Relaxed structures from a DFT study of the aqueous cleavage of the Si-O bond of Si(OSiH3)F2-OSiH3 (a cluster model of SiO2) by two HF; 3 further explicit waters, its parts already together

They can include metastable forms and fragments. Learned potentials proposed many of the starting structures.

An intermediate (4 F, 14 H, 5 O and 3 Si atoms, singlet), relaxed in B3LYP-D4 in a continuum of water:
26
pbc="F F F"
F -0.171 -3.053 0.374
Si 0.704 -1.702 -0.131
F 2.124 -2.58 -0.241
O -0.95 -0.72 -0.022
Si -1.991 -0.293 -1.285
O 1.486 -0.198 -0.669
Si 2.166 0.119 -2.147
F 0.26 -2.005 -1.744
F 0.954 -1.237 1.462
O -0.76 2.279 1.737
O -1.838 -0.181 2.375
O 1.563 1.618 1.038
H -3.04 0.526 -0.639
H -2.584 -1.5 -1.893
H -1.24 0.499 -2.275
H 2.996 1.336 -1.961
H 1.148 0.4 -3.185
H 3.029 -0.996 -2.6
H -2.793 -0.295 2.512
H 0.586 1.902 1.299
H -1.22 1.455 2.026
H -1.28 2.617 0.991
H 2.008 2.393 0.652
H -1.407 -0.662 3.1
H -1.282 -0.567 0.918
H 1.531 0.845 0.308

The products' complex (4 F, 14 H, 5 O and 3 Si atoms, singlet), relaxed in B3LYP-D4 in a continuum of water:
26
pbc="F F F"
F 2.363 -1.659 -2.278
Si 1.164 -1.468 -1.237
F 1.096 -2.878 -0.508
O -0.106 -1.061 -2.091
Si -1.768 -0.921 -2.157
O -0.76 -1.169 0.603
Si -1.267 -2.313 1.681
F 2.699 2.897 0.032
F 1.735 -0.37 -0.245
O -0.614 1.431 1.12
O 1.837 1.991 2.109
O 0.211 2.563 -1.193
H -2.205 0.296 -1.448
H -2.081 -0.796 -3.599
H -2.406 -2.136 -1.613
H -2.449 -1.825 2.436
H -0.193 -2.657 2.648
H -1.629 -3.518 0.902
H 2.378 2.505 0.916
H -0.427 1.85 0.237
H -1.401 1.875 1.472
H -0.752 -0.205 0.86
H 0.902 1.743 1.876
H 2.278 1.163 2.357
H 1.143 2.702 -0.929
H 0.251 1.961 -1.952

An intermediate (4 F, 14 H, 5 O and 3 Si atoms, singlet), relaxed in B3LYP-D4 in a continuum of water:
26
pbc="F F F"
F 0.242 1.465 -0.479
Si -0.595 0.192 -1.034
F -1.777 1.188 -1.676
O 0.695 -0.895 -0.298
Si 1.622 -2.038 -1.137
O -0.259 -0.533 -2.464
Si -0.769 -0.473 -4.04
F -1.66 -0.456 0.018
F 1.982 1.954 2.487
O -0.323 2.618 2.785
O 1.085 -0.609 2.104
O -1.453 0.142 2.795
H 2.494 -2.615 -0.089
H 2.443 -1.379 -2.171
H 0.756 -3.086 -1.709
H -2.206 -0.822 -4.125
H 0.039 -1.468 -4.779
H -0.543 0.88 -4.6
H -2.025 -0.16 3.517
H 0.886 -0.769 0.781
H 1.015 2.274 2.596
H -0.661 3.131 2.034
H -0.836 1.769 2.787
H -1.906 -0.1 1.968
H 1.565 0.238 2.237
H 0.189 -0.447 2.492
